First-principles data

With hybrid DFT (HSE06), we obtain for NbNiB4 (#65) (same cell size and shape as ZrNiB4) a D(E) averaged from about 0.4 eV below to about 0.4 eV above EF of 0.274 states/eV per atom.
Calculations on arsenic monoselenide (#12) (same cell size and shape as AuSe) with r2SCAN+rVV10 yield a D(E) averaged from about 0.4 eV below to about 0.4 eV above EF of 0.491 states/eV per atom and a highest Gamma-point phonon wavenumber of the calculated cell of 146.6 cm-1.
Calculations on AgAu5S2F4 (C2/m) with DFT (r2SCAN) yield a D(E) averaged from about 0.4 eV below to about 0.4 eV above EF of 0.171 states/eV per atom and a highest Gamma-point phonon wavenumber of the calculated cell of 324.8 cm-1.
With mBEEF, we obtain for cobalt digermanide (#64) (applied [001]–[100] shear of +3.6%) a D(E) averaged from about 0.4 eV below to about 0.4 eV above EF of 0.413 states/eV per atom.
Calculations on FeCoNiPt (#47) with DFT (r2SCAN) yield a D(E) averaged from about 0.4 eV below to about 0.4 eV above EF of 0.560 states/eV per atom, a spin polarization around the Fermi energy of -49.57 %, a highest Gamma-point phonon wavenumber of the calculated cell of 272.8 cm-1, a largest atomic spin magnetic moment of 3.221 μB and an energy relative to the composition-weighted average of FeCoNi2 and FeCoPt2 in their P4/mmm forms of -23.00 meV per atom.
Calculations on hexagonal WC (P-6m2) with AM05 yield a D(E) averaged from about 0.4 eV below to about 0.4 eV above EF of 0.163 states/eV per atom.
With DFT (PBEsol), we obtain for BaCu2Ga (#12) (remark: doubtful) a D(E) averaged from about 0.4 eV below to about 0.4 eV above EF of 0.598 states/eV per atom.
Calculations on CeMnSi (P4/nmm) with HSEsol yield a D(E) averaged from about 0.4 eV below to about 0.4 eV above EF of 0.711 states/eV per atom.
Calculations on ordered Sn0.9Si0.1 (#82) with DFT (PBEsol) yield a D(E) averaged from about 0.4 eV below to about 0.4 eV above EF of 0.073 states/eV per atom, a G_VRH of 24.35 GPa, a Young's modulus E in the Hill approximation of 61.86 GPa, a C11 of 72.77 GPa, a C12 of 28.44 GPa and a C13 of 33.25 GPa.
Calculations on Y2Cu2Sn (#10) with r2SCAN+D3(BJ)-ATM yield a D(E) averaged from about 0.4 eV below to about 0.4 eV above EF of 0.612 states/eV per atom.
With r2SCAN+rVV10+SOC, we obtain for Pb3Hg5S6Se2 (#156) (same cell size and shape as Cd3Hg5S6Se2) a D(E) averaged from about 0.4 eV below to about 0.4 eV above EF of 0.116 states/eV per atom.
Calculations on CoTiNi2N (#123) with vdW-DF-cx yield a D(E) averaged from about 0.4 eV below to about 0.4 eV above EF of 1.381 states/eV per atom and a largest atomic spin magnetic moment of 0.001 μB.
Calculations on A15 columbium with WC yield a D(E) averaged from about 0.4 eV below to about 0.4 eV above EF of 1.406 states/eV per atom.
With rMS-RPBEl, we obtain for PtPd2Ga (#69) a D(E) averaged from about 0.4 eV below to about 0.4 eV above EF of 0.586 states/eV per atom.
Calculations on NbF4 (I4/mmm) with DFT-LDA yield a D(E) averaged from about 0.4 eV below to about 0.4 eV above EF of 0.579 states/eV per atom.
With HSEsol, we obtain for Ta2Nb4Mo3W3 (#8) a D(E) averaged from about 0.4 eV below to about 0.4 eV above EF of 0.607 states/eV per atom and an energy relative to the composition-weighted average of TaNb2Mo3 and TaNb2W3 in their P2/m forms of -1.818 meV per atom.